DFT results

Sc3SbTe3 (I4_132)
functional: r²SCAN+rVV10
phonon cutoff frequency: 257 cm^-1
phonon band center: 139 cm^-1
Debye temperature θ_D from the average phonon frequency: 266 K
largest frequency gap in the phonon band structure: 16 cm^-1
energy of zero-point lattice vibrations: 25.8 meV per atom
specific heat at constant volume at 298 K: 0.261 kJ/(kg K)